Relaxed structures from a DFT study of a Si vacancy near the interface of Hf0.5Zr0.5O2/SiO2 on Si(001)

They can include metastable forms and reference structures, such as a clean host or a free molecule. Learned potentials proposed many of the starting structures, and made any amorphous part.

A periodic cell (H4Hf17O130Si121Zr16, charge -1, net moment 1 μB), relaxed in r2SCAN:
288
Lattice="10.8885 0 0 0 10.8885 0 1.0861 -0.355 38.0228" pbc="T T T"
O 2.854 2.751 0.112
O 8.321 8.13 0.17
Si 4.034 3.875 0.293
Si 9.465 9.285 0.271
Si 1.602 1.748 0.422
Si 2.013 7.069 0.399
Si 4.113 9.404 0.432
Si 7.212 6.988 0.508
Si 7.515 1.814 0.581
Si 9.19 3.593 0.607
Si 2.836 0.074 1.623
Si 0.245 8.168 1.552
Si 8.491 0.037 1.725
Si 5.677 2.799 1.655
Si 3.032 5.476 1.737
Si 8.329 5.404 1.802
Si 5.645 8.213 1.756
Si 0.11 2.779 1.858
Si 4.277 1.405 2.991
Si 9.796 6.815 3.017
Si 1.53 9.558 3.003
Si 1.56 4.168 3.091
Si 4.351 6.821 3.139
Si 7.047 9.595 3.065
Si 9.792 1.313 3.208
Si 6.941 4.119 3.157
Si 5.633 0.05 4.397
Si 2.936 2.763 4.405
Si 2.913 8.221 4.384
Si 8.407 8.18 4.392
Si 0.262 -0.031 4.514
Si 8.357 2.725 4.459
Si 0.225 5.51 4.466
Si 5.666 5.479 4.534
Si 1.614 1.385 5.82
Si 6.984 1.388 5.806
Si 4.243 4.143 5.821
Si 9.729 4.116 5.807
Si 1.611 6.851 5.794
Si 7.021 6.885 5.822
Si 4.318 9.535 5.766
Si 9.744 9.515 5.82
Si 8.329 -0.021 7.14
Si 2.978 0.002 7.168
Si 0.25 2.781 7.164
Si 5.624 2.777 7.151
Si 8.358 5.491 7.177
Si 3.105 5.685 7.187
Si 5.454 8.017 7.184
Si 0.237 8.16 7.171
Si 1.665 4.228 8.441
Si 6.931 9.464 8.441
Si 4.32 1.394 8.534
Si 9.718 1.373 8.461
Si 6.854 4.245 8.527
Si 9.749 6.823 8.547
Si 1.721 9.396 8.52
Si 11.111 -0.062 9.813
Si 2.96 2.826 9.828
Si 8.299 2.769 9.845
Si 5.7 0.004 9.853
Si 11.134 5.456 9.872
Si 5.389 5.695 9.893
Si 3.208 7.92 9.861
Si 8.335 8.19 9.861
Si 1.573 1.389 11.049
Si 9.694 4.1 11.174
Si 1.629 6.814 11.226
Si 6.956 6.835 11.225
Si 4.376 9.498 11.193
Si 9.707 9.538 11.246
Si 7.024 1.363 11.271
Si 4.31 4.14 11.291
Si 2.961 0.07 12.379
Si 11.061 2.655 12.423
Si 5.679 2.731 12.65
Si 8.333 5.463 12.558
Si 11.117 8.18 12.563
Si 8.341 -0.025 12.695
Si 2.946 5.498 12.659
Si 5.708 8.21 12.675
Si 1.508 4.026 13.743
Si 1.665 9.611 13.75
Si 4.274 1.307 13.909
Si 9.792 1.337 13.935
Si 9.727 6.823 13.918
Si 7.013 4.124 14.023
Si 4.257 6.927 14.062
Si 7.018 9.512 14.189
Si 2.623 2.501 15.073
Si 10.917 5.188 15.079
Si 0.561 0.186 15.177
Si 8.723 2.979 15.198
Si 3.284 8.783 15.23
Si 5.861 5.777 15.316
Si 5.093 10.421 15.253
Si 8.248 7.856 15.464
O 1.581 1.375 15.654
O 9.822 4.103 15.719
O 7.072 6.769 15.79
H 0.818 5.827 16.158
O 3.085 3.307 16.418
O 8.169 2.206 16.536
O 11.193 10.249 16.585
H 5.334 -0.014 16.655
O 5.126 5.41 16.733
O 2.495 8.663 16.706
O 8.922 8.106 16.961
Si 1.287 9.368 17.547
Si 7.867 2.733 18.03
Si 2.603 3.382 17.955
O 6.486 3.573 17.953
O 10.033 5.923 18.008
O 1.076 3.979 18.069
Si 5.313 4.668 18.139
Si 9.793 7.516 18.198
O 11.233 8.252 18.251
O 9.236 3.477 18.535
O 2.679 1.911 18.602
O 3.826 4.221 18.65
Si 10.515 4.502 18.636
O 1.965 10.266 18.718
O 7.464 1.519 18.997
O 5.921 5.608 19.318
Si 2.067 0.766 19.542
O 9.008 7.753 19.637
O 11.453 1.277 19.92
O 6.651 10.103 20.009
O 10.762 4.758 20.214
Si 7.529 0.57 20.284
O 9.121 0.259 20.479
Si 6.381 5.228 20.823
O 2.932 0.596 20.898
Si 10.386 1.038 21.082
O 7.838 4.593 21.094
Si 9.214 8.022 21.224
Hf 6.004 8.824 21.336
O 5.305 4.176 21.474
O 6.367 6.698 21.532
O 10.402 8.978 21.565
O 7.077 1.239 21.677
O 3.278 5.771 21.71
Zr 9.747 4.492 21.82
O 10.033 2.426 21.918
O 4.15 8.255 21.94
O 9.359 6.627 22.102
O 7.875 8.609 22.052
O 2.869 3.156 22.2
Si 3.911 4.376 22.235
O 1.556 7.683 22.2
O 11.034 0.297 22.377
Si 3.028 7.192 22.422
O 5.41 10.296 22.61
Hf 3.158 1.056 22.802
O 11.319 4.809 23.176
Zr 0.691 9.238 23.151
O 2.583 9.984 23.316
Zr 7.604 6.656 23.364
Hf 6.591 0.873 23.569
O 4.906 1.959 23.612
O 1.607 1.827 23.772
O 3.857 4.601 23.896
O 6.475 5.03 23.857
Hf 10.444 1.561 23.983
O 8.422 1.982 24.038
O 8.874 4.887 23.968
O 3.351 7.206 24.095
O 5.888 7.629 24.096
Hf 1.862 3.836 24.214
Zr 4.444 9.213 24.168
O 11.487 7.842 24.727
Zr 10.445 6.031 24.786
O 8.74 7.475 24.839
O 10.632 10.645 24.796
O 6.263 10.165 24.924
Hf 5.048 5.942 25.03
O 3.727 0.335 25.116
Zr 7.529 3.631 25.066
O 11.001 3.09 25.302
O 1.409 5.482 25.511
O 6.589 1.692 25.583
Zr 4.549 2.221 25.786
O 2.709 3.026 25.957
O 5.599 4.041 25.975
Hf 2.161 7.325 26.071
O 3.719 8.77 26.09
O 6.719 6.284 26.365
O 3.781 6.049 26.568
O 8.635 9.756 26.59
O 9.797 6.002 26.667
Zr 6.832 -0.242 26.812
Hf 8.313 7.591 26.844
Hf 10.538 10.448 26.846
O 1.468 0.793 26.919
O 1.276 9.128 26.934
O 8.008 3.755 26.971
Zr 3.033 10.477 26.973
O 9.941 1.478 27.115
Hf 0.932 2.731 27.209
O 4.726 0.884 27.406
O 6.522 8.801 27.626
Zr 6.504 4.931 27.947
O 1.897 6.876 28.108
O 9.963 7.928 28.114
O 7.297 1.142 28.246
O 10.4 3.931 28.267
O 2.247 3.763 28.394
Hf 8.888 2.514 28.466
O 4.909 3.653 28.487
Zr 3.36 5.473 28.565
O 8.029 6.183 28.611
Hf 9.961 5.867 28.835
O 5.218 6.405 28.924
O 10.612 10.341 28.938
O 2.778 9.709 28.961
Zr 11.715 8.518 29.066
Zr 5.617 1.884 29.276
O 0.909 1.871 29.429
O 7.3 3.475 29.476
Hf 5.779 8.334 29.466
O 5.422 10.474 29.724
O 3.732 1.502 29.957
O 11.08 6.93 30.205
Hf 2.351 2.957 30.287
O 9.258 1.885 30.356
O 2.913 5.089 30.456
O 7.384 8.199 30.46
Hf 3.619 10.364 30.603
Zr 10.887 0.493 30.677
O 9.547 4.687 30.804
O 4.42 8.474 30.973
O 0.901 9.366 30.986
O 5.833 2.53 31.327
Zr 7.917 3.262 31.499
O 1.974 0.868 31.682
O 1.039 3.686 31.724
Si 10.571 4.514 32.034
Si 7.713 8.415 32.027
O 3.486 3.359 32.164
O 7.076 4.973 32.154
Hf 11.167 7.87 32.245
O 2.398 7.218 32.342
O 9.175 7.857 32.286
O 9.878 0.126 32.393
O 7.469 9.967 32.383
Si 4.83 2.603 32.612
Zr 2.512 5.179 32.573
O 7.784 1.713 32.717
O 11.222 5.819 32.715
O 3.214 9.843 32.773
O 6.505 7.617 32.859
Si 8.397 0.258 33.025
O 4.282 1.11 32.976
O 4.736 5.961 33.049
Hf 4.06 7.961 33.048
Si 2.761 0.483 33.079
O 9.749 3.607 33.139
Si 6.383 5.963 33.196
O 5.441 3.332 33.934
O 11.194 8.737 34.018
O 1.933 0.787 34.394
O 2.439 5.232 34.526
O 8.233 0.074 34.641
O 7.195 5.848 34.6
Si 9.981 3.45 34.808
O 3.412 7.646 34.899
O 11.509 2.892 35.127
O 8.783 2.518 35.318
O 9.26 7.481 35.318
O 3.482 2.562 35.392
O 9.641 4.926 35.357
Si 1.957 1.967 35.526
Si 5.109 2.823 35.472
Si 10.751 8.165 35.459
O 6.193 1.593 35.613
Si 8.493 6.075 35.572
Si 2.444 6.49 35.553
Si 7.803 1.259 35.66
O 11.82 7.004 35.814
O 5.437 3.841 36.698
O 10.809 9.253 36.685
O 1.869 1.286 36.987
O 2.877 5.924 37.004
O 8.168 0.806 37.149
O 7.877 6.01 37.066
H 5.84 9.618 37.236
H 10.755 3.637 37.288
O 4.121 7.909 37.966

A periodic cell (H4Hf17O130Si121Zr16), relaxed in r2SCAN:
288
Lattice="10.8885 0 0 0 10.8885 0 1.0861 -0.355 38.0228" pbc="T T T"
O 2.895 2.783 0.158
O 8.358 8.166 0.215
Si 4.069 3.915 0.296
Si 9.503 9.319 0.277
Si 1.633 1.79 0.448
Si 2.053 7.123 0.403
Si 7.268 7.006 0.534
Si 4.146 9.471 0.469
Si 7.55 1.855 0.593
Si 9.23 3.643 0.643
Si 0.287 8.207 1.576
Si 2.873 0.14 1.693
Si 8.528 0.074 1.731
Si 5.713 2.848 1.676
Si 3.071 5.523 1.741
Si 5.677 8.236 1.755
Si 0.153 2.832 1.895
Si 8.397 5.447 1.876
Si 1.556 9.595 3.034
Si 7.075 9.619 3.047
Si 4.314 1.499 3.056
Si 1.616 4.229 3.12
Si 4.382 6.858 3.149
Si 9.895 6.855 3.083
Si 9.825 1.347 3.212
Si 6.974 4.149 3.188
Si 5.667 0.077 4.388
Si 2.949 8.248 4.415
Si 8.441 8.215 4.383
Si 0.293 0.016 4.535
Si 8.402 2.76 4.48
Si 2.985 2.892 4.513
Si 5.691 5.525 4.561
Si 0.365 5.567 4.577
Si 7.015 1.392 5.78
Si 1.64 1.45 5.829
Si 9.799 4.147 5.811
Si 7.074 6.91 5.811
Si 9.756 9.542 5.796
Si 4.346 9.576 5.76
Si 4.308 4.303 5.988
Si 1.79 6.907 5.966
Si 8.336 -0.017 7.142
Si 5.464 8.015 7.146
Si 2.968 0.025 7.151
Si 5.64 2.739 7.152
Si 0.31 2.844 7.197
Si 8.386 5.478 7.158
Si 0.204 8.166 7.17
Si 3.502 6.066 7.754
Si 9.73 1.39 8.439
Si 6.918 9.446 8.429
Si 4.299 1.384 8.531
Si 6.984 4.089 8.48
Si 1.742 4.303 8.491
Si 9.739 6.8 8.546
Si 1.563 9.524 8.471
Si 5.417 5.379 9.702
Si 2.874 7.975 9.696
Si 5.651 -0.044 9.83
Si 11.01 -0.044 9.821
Si 2.901 2.765 9.839
Si 8.285 8.137 9.839
Si 8.316 2.673 9.855
Si 11.072 5.395 9.885
Si 1.514 1.34 11.056
Si 6.826 6.748 11.086
Si 4.288 9.386 11.06
Si 9.642 4.046 11.186
Si 1.531 6.779 11.205
Si 9.64 9.495 11.226
Si 6.979 1.3 11.253
Si 4.274 4.05 11.264
Si 2.902 -0.035 12.322
Si 11.021 2.615 12.439
Si 8.211 5.404 12.499
Si 5.637 2.664 12.641
Si 2.919 5.472 12.593
Si 5.614 8.12 12.579
Si 11.043 8.144 12.556
Si 8.284 -0.082 12.68
Si 1.487 4.008 13.711
Si 1.608 9.555 13.735
Si 9.628 6.764 13.849
Si 4.213 1.221 13.854
Si 9.734 1.28 13.919
Si 6.947 4.069 14.015
Si 4.202 6.877 14.03
Si 6.944 9.424 14.111
Si 2.588 2.464 15.04
Si 10.856 5.158 15.021
Si 0.513 0.148 15.162
Si 8.677 2.929 15.182
Si 3.23 8.73 15.21
Si 5.047 10.351 15.203
Si 5.797 5.728 15.306
Si 8.194 7.797 15.434
O 1.518 1.36 15.599
O 9.786 4.056 15.659
O 7.021 6.712 15.756
H 0.722 5.853 16.09
O 3.07 3.249 16.383
O 8.142 2.161 16.523
H 5.33 -0.084 16.596
O 11.172 10.22 16.569
O 5.059 5.397 16.722
O 2.461 8.627 16.688
O 8.887 8.054 16.914
Si 1.258 9.336 17.542
Si 2.58 3.338 17.927
O 6.484 3.586 17.882
Si 7.844 2.717 18.016
O 1.06 3.957 18.022
O 10.004 5.888 17.977
Si 5.287 4.645 18.127
Si 9.756 7.479 18.174
O 11.195 8.216 18.216
O 9.228 3.444 18.496
O 2.639 1.862 18.559
O 3.809 4.163 18.623
Si 10.502 4.473 18.617
O 1.935 10.229 18.711
O 7.405 1.531 18.998
O 5.891 5.579 19.306
Si 2.043 0.736 19.536
O 8.98 7.734 19.608
O 11.434 1.251 19.915
O 6.624 10.101 20.001
O 10.753 4.729 20.188
Si 7.499 0.568 20.279
O 9.094 0.264 20.445
Si 6.375 5.218 20.813
O 2.918 0.583 20.884
Si 10.358 1.028 21.074
O 7.835 4.582 21.061
Si 9.206 8.013 21.199
Hf 5.993 8.821 21.339
O 5.306 4.167 21.474
O 6.366 6.692 21.512
O 10.408 8.959 21.519
O 7.064 1.233 21.677
O 3.279 5.762 21.708
Zr 9.741 4.485 21.81
O 10.018 2.421 21.902
O 4.14 8.25 21.93
O 7.875 8.608 22.033
O 9.347 6.618 22.075
O 2.873 3.148 22.194
Si 3.913 4.368 22.236
O 1.55 7.67 22.195
O 10.986 0.279 22.373
Si 3.024 7.184 22.418
O 5.397 10.295 22.61
Hf 3.156 1.048 22.794
Zr 0.679 9.226 23.134
O 11.314 4.801 23.163
O 2.567 9.979 23.305
Zr 7.601 6.657 23.355
Hf 6.585 0.869 23.573
O 4.9 1.955 23.611
O 1.595 1.818 23.75
O 3.855 4.596 23.896
O 6.473 5.032 23.855
Hf 10.436 1.554 23.981
O 8.416 1.98 24.034
O 8.871 4.884 23.953
O 3.348 7.203 24.091
O 5.884 7.63 24.08
Hf 1.856 3.829 24.205
Zr 4.433 9.211 24.167
O 11.481 7.839 24.718
Zr 10.442 6.025 24.78
O 8.738 7.471 24.829
O 10.635 10.645 24.801
O 6.255 10.163 24.928
Hf 5.046 5.943 25.029
O 3.717 0.33 25.108
Zr 7.526 3.63 25.065
O 11.001 3.085 25.297
O 1.407 5.478 25.5
O 6.586 1.693 25.581
Zr 4.545 2.221 25.78
O 2.703 3.023 25.95
O 5.596 4.042 25.976
Hf 2.155 7.322 26.067
O 3.715 8.765 26.087
O 6.717 6.289 26.364
O 3.777 6.05 26.568
O 8.635 9.759 26.586
O 9.798 6.005 26.662
Zr 6.832 -0.24 26.813
Hf 8.316 7.594 26.838
Hf 10.539 10.451 26.848
O 1.47 0.796 26.93
O 1.276 9.129 26.933
O 8.008 3.757 26.971
Zr 3.034 10.477 26.97
O 9.945 1.481 27.121
Hf 0.935 2.735 27.207
O 4.723 0.889 27.404
O 6.529 8.804 27.631
Zr 6.506 4.937 27.949
O 1.886 6.87 28.105
O 9.968 7.932 28.11
O 7.297 1.148 28.246
O 10.403 3.936 28.269
O 2.254 3.766 28.397
Hf 8.89 2.52 28.468
O 4.914 3.66 28.499
Zr 3.362 5.48 28.566
O 8.035 6.188 28.612
Hf 9.968 5.876 28.832
O 5.221 6.413 28.926
O 10.618 10.345 28.945
O 2.785 9.705 28.958
Zr 0.832 8.526 29.064
Zr 5.622 1.889 29.279
O 0.919 1.878 29.445
O 7.307 3.484 29.483
Hf 5.794 8.339 29.473
O 5.422 10.475 29.724
O 3.741 1.504 29.971
O 11.079 6.945 30.213
Hf 2.363 2.966 30.293
O 9.261 1.888 30.361
O 2.917 5.102 30.463
O 7.397 8.214 30.477
Hf 3.618 10.364 30.602
Zr 10.896 0.501 30.682
O 9.562 4.69 30.817
O 4.433 8.479 30.982
O 0.927 9.376 30.989
O 5.851 2.532 31.338
Zr 7.93 3.268 31.501
O 1.986 0.879 31.703
O 1.061 3.695 31.738
Si 10.591 4.522 32.042
Si 7.731 8.431 32.042
O 3.509 3.376 32.171
O 7.107 4.977 32.193
Hf 11.185 7.879 32.242
O 9.195 7.877 32.306
O 9.897 0.138 32.408
O 2.419 7.227 32.353
O 7.485 9.982 32.409
Si 4.848 2.615 32.621
Zr 2.531 5.191 32.579
O 7.806 1.731 32.742
O 11.241 5.83 32.722
O 3.238 9.856 32.784
O 6.529 7.628 32.88
Si 8.418 0.274 33.041
O 4.297 1.132 33.01
Hf 4.086 7.974 33.046
Si 2.781 0.494 33.093
O 4.762 5.973 33.074
O 9.783 3.613 33.157
Si 6.41 5.976 33.223
O 5.459 3.348 33.946
O 11.224 8.738 34.03
O 1.965 0.797 34.422
O 2.46 5.253 34.543
O 7.22 5.871 34.638
O 8.262 0.096 34.664
Si 10.014 3.466 34.817
O 3.437 7.676 34.909
O 11.536 2.903 35.165
O 8.814 2.545 35.348
O 3.509 2.58 35.432
O 9.681 4.943 35.369
O 9.29 7.499 35.36
Si 1.986 1.979 35.547
Si 5.135 2.843 35.479
Si 10.784 8.177 35.47
O 6.222 1.619 35.639
Si 8.531 6.085 35.592
Si 2.476 6.519 35.555
Si 7.832 1.286 35.671
O 11.854 7.026 35.855
O 5.465 3.866 36.709
O 10.843 9.275 36.699
O 1.902 1.311 37.023
O 2.934 5.975 37.017
O 7.947 6 37.108
O 8.194 0.846 37.173
H 10.793 3.723 37.336
H 5.865 9.707 37.282
O 4.133 7.998 38.006

A periodic cell (H4Hf17O130Si121Zr16), relaxed in r2SCAN:
288
Lattice="10.8885 0 0 0 10.8885 0 1.0861 -0.355 38.0228" pbc="T T T"
O 2.891 2.781 0.151
O 8.351 8.164 0.209
Si 4.066 3.912 0.291
Si 9.498 9.316 0.272
Si 1.631 1.787 0.443
Si 2.049 7.119 0.399
Si 7.261 7.003 0.529
Si 4.143 9.465 0.462
Si 7.549 1.851 0.585
Si 9.23 3.638 0.633
Si 0.282 8.205 1.566
Si 2.87 0.136 1.681
Si 8.526 0.072 1.725
Si 5.712 2.844 1.665
Si 3.067 5.52 1.736
Si 5.672 8.233 1.751
Si 0.15 2.827 1.888
Si 8.394 5.442 1.861
Si 4.311 1.493 3.044
Si 1.552 9.594 3.023
Si 7.072 9.618 3.042
Si 1.612 4.225 3.114
Si 4.379 6.854 3.146
Si 9.887 6.852 3.071
Si 9.823 1.345 3.207
Si 6.976 4.144 3.176
Si 5.666 0.077 4.379
Si 8.439 8.214 4.373
Si 2.942 8.25 4.4
Si 0.288 0.012 4.528
Si 8.399 2.754 4.472
Si 2.982 2.881 4.495
Si 5.695 5.516 4.545
Si 0.348 5.561 4.559
Si 4.339 9.577 5.746
Si 1.638 1.444 5.822
Si 7.014 1.389 5.779
Si 9.79 4.145 5.805
Si 7.072 6.906 5.798
Si 9.75 9.543 5.795
Si 1.763 6.912 5.941
Si 4.313 4.284 5.964
Si 2.971 0.026 7.148
Si 8.326 -0.026 7.136
Si 5.645 2.739 7.142
Si 5.446 8.002 7.121
Si 0.3 2.835 7.185
Si 8.383 5.483 7.155
Si 11.089 8.172 7.161
Si 3.418 5.984 7.59
Si 9.724 1.383 8.437
Si 6.904 9.434 8.425
Si 4.305 1.386 8.527
Si 6.975 4.1 8.479
Si 1.732 4.294 8.482
Si 9.739 6.806 8.542
Si 1.575 9.518 8.468
Si 5.655 -0.039 9.829
Si 11.019 -0.042 9.823
Si 2.915 2.775 9.834
Si 5.446 5.385 9.761
Si 2.88 8.012 9.757
Si 8.288 8.142 9.838
Si 8.318 2.681 9.857
Si 11.08 5.408 9.878
Si 1.523 1.351 11.052
Si 6.852 6.76 11.115
Si 4.303 9.411 11.091
Si 9.652 4.053 11.182
Si 1.534 6.781 11.221
Si 9.644 9.499 11.228
Si 6.984 1.304 11.257
Si 4.279 4.049 11.283
Si 2.906 -0.013 12.339
Si 11.027 2.621 12.438
Si 8.234 5.409 12.516
Si 2.924 5.474 12.606
Si 5.625 8.129 12.598
Si 11.045 8.151 12.566
Si 8.29 -0.077 12.685
Si 5.645 2.663 12.654
Si 1.49 4.009 13.718
Si 1.613 9.563 13.739
Si 4.222 1.229 13.876
Si 9.742 1.287 13.921
Si 9.641 6.771 13.87
Si 6.958 4.073 14.021
Si 4.208 6.881 14.038
Si 6.953 9.433 14.127
Si 10.868 5.16 15.036
Si 2.592 2.469 15.051
Si 0.518 0.153 15.168
Si 8.686 2.933 15.19
Si 3.234 8.734 15.216
Si 5.052 10.354 15.218
Si 5.804 5.731 15.312
Si 8.199 7.803 15.445
O 1.523 1.363 15.609
O 9.795 4.058 15.67
O 7.025 6.718 15.764
H 0.741 5.845 16.106
O 3.068 3.26 16.392
O 8.148 2.163 16.528
H 5.33 -0.085 16.613
O 11.172 10.222 16.573
O 5.064 5.396 16.726
O 2.461 8.629 16.691
O 8.888 8.061 16.925
Si 1.259 9.339 17.547
Si 2.581 3.343 17.937
O 6.484 3.582 17.887
Si 7.846 2.717 18.021
O 1.061 3.961 18.032
O 10.005 5.891 17.981
Si 5.29 4.645 18.131
Si 9.758 7.482 18.182
O 11.197 8.219 18.222
O 9.228 3.447 18.502
O 2.642 1.866 18.566
O 3.811 4.168 18.631
Si 10.502 4.477 18.624
O 1.939 10.233 18.712
O 7.41 1.528 18.999
O 5.898 5.579 19.308
Si 2.046 0.738 19.54
O 8.981 7.735 19.614
O 11.435 1.252 19.916
O 6.626 10.099 20.003
O 10.752 4.735 20.194
Si 7.502 0.567 20.282
O 9.097 0.262 20.448
Si 6.377 5.218 20.816
O 2.92 0.582 20.887
Si 10.36 1.027 21.077
O 7.836 4.581 21.066
Si 9.207 8.014 21.205
Hf 5.994 8.821 21.342
O 5.305 4.168 21.474
O 6.367 6.692 21.515
O 10.408 8.96 21.523
O 7.065 1.232 21.678
O 3.278 5.762 21.708
Zr 9.74 4.485 21.816
O 10.019 2.421 21.904
O 4.141 8.249 21.929
O 7.875 8.609 22.038
O 9.348 6.619 22.081
O 2.872 3.147 22.195
Si 3.912 4.368 22.237
O 1.549 7.67 22.195
O 10.989 0.28 22.375
Si 3.024 7.184 22.418
O 5.396 10.295 22.611
Hf 3.157 1.048 22.798
Zr 0.679 9.226 23.137
O 11.315 4.801 23.165
O 2.568 9.978 23.307
Zr 7.601 6.657 23.359
Hf 6.586 0.868 23.575
O 4.901 1.956 23.613
O 1.596 1.817 23.753
O 3.854 4.596 23.896
O 6.473 5.032 23.854
Hf 10.436 1.553 23.983
O 8.416 1.98 24.035
O 8.871 4.884 23.956
O 3.348 7.203 24.091
O 5.884 7.63 24.081
Hf 1.857 3.828 24.207
Zr 4.433 9.211 24.169
O 11.482 7.838 24.719
Zr 10.442 6.025 24.782
O 8.738 7.471 24.832
O 10.634 10.643 24.8
O 6.255 10.162 24.928
Hf 5.046 5.942 25.028
O 3.718 0.33 25.108
Zr 7.525 3.63 25.065
O 11.001 3.084 25.298
O 1.407 5.477 25.502
O 6.587 1.692 25.583
Zr 4.546 2.22 25.783
O 2.704 3.021 25.951
O 5.596 4.041 25.975
Hf 2.155 7.321 26.068
O 3.715 8.765 26.087
O 6.718 6.286 26.363
O 3.778 6.049 26.568
O 8.634 9.757 26.587
O 9.797 6.003 26.664
Zr 6.831 -0.243 26.814
Hf 8.315 7.592 26.84
Hf 10.538 10.449 26.848
O 1.469 0.794 26.928
O 1.275 9.127 26.933
O 8.007 3.756 26.97
Zr 3.033 10.476 26.971
O 9.944 1.479 27.12
Hf 0.934 2.733 27.209
O 4.723 0.885 27.404
O 6.528 8.8 27.63
Zr 6.506 4.935 27.948
O 1.887 6.869 28.106
O 9.967 7.93 28.111
O 7.297 1.145 28.246
O 10.402 3.933 28.269
O 2.253 3.764 28.397
Hf 8.89 2.517 28.467
O 4.913 3.655 28.494
Zr 3.361 5.478 28.566
O 8.033 6.186 28.611
Hf 9.967 5.873 28.833
O 5.221 6.409 28.925
O 10.616 10.343 28.944
O 2.783 9.704 28.958
Zr 0.831 8.523 29.064
Zr 5.621 1.887 29.278
O 0.918 1.875 29.442
O 7.306 3.481 29.481
Hf 5.792 8.335 29.472
O 5.422 10.472 29.723
O 3.74 1.502 29.969
O 11.079 6.941 30.212
Hf 2.362 2.962 30.292
O 9.261 1.886 30.36
O 2.919 5.098 30.462
O 7.395 8.209 30.474
Hf 3.618 10.362 30.601
Zr 10.895 0.498 30.681
O 9.559 4.689 30.814
O 4.431 8.475 30.98
O 0.924 9.373 30.988
O 5.848 2.531 31.335
Zr 7.928 3.266 31.5
O 1.985 0.876 31.7
O 1.057 3.693 31.734
Si 10.588 4.52 32.039
Si 7.729 8.427 32.039
O 3.504 3.371 32.171
O 7.103 4.975 32.188
Hf 11.183 7.876 32.241
O 9.192 7.873 32.304
O 9.895 0.135 32.406
O 2.416 7.224 32.351
O 7.482 9.978 32.403
Si 4.845 2.612 32.619
Zr 2.528 5.188 32.577
O 7.803 1.727 32.738
O 11.238 5.826 32.721
O 3.235 9.853 32.782
O 6.526 7.625 32.877
Si 8.414 0.27 33.037
O 4.295 1.127 33.005
Hf 4.083 7.97 33.044
Si 2.779 0.491 33.09
O 4.758 5.969 33.071
O 9.778 3.61 33.153
Si 6.406 5.973 33.219
O 5.458 3.344 33.943
O 11.221 8.736 34.027
O 1.962 0.793 34.419
O 2.456 5.249 34.541
O 7.216 5.867 34.633
O 8.257 0.091 34.659
Si 10.009 3.462 34.813
O 3.433 7.672 34.907
O 11.532 2.9 35.158
O 8.81 2.541 35.342
O 3.506 2.578 35.426
O 9.677 4.939 35.366
O 9.286 7.495 35.354
Si 1.982 1.977 35.542
Si 5.132 2.84 35.476
Si 10.78 8.174 35.466
O 6.218 1.615 35.637
Si 8.526 6.082 35.587
Si 2.472 6.514 35.553
Si 7.829 1.281 35.666
O 11.85 7.023 35.851
O 5.462 3.865 36.704
O 10.838 9.273 36.694
O 1.898 1.309 37.018
O 2.929 5.969 37.014
O 7.94 5.998 37.102
O 8.193 0.838 37.167
H 10.797 3.714 37.326
H 5.864 9.7 37.275
O 4.132 7.991 37.998
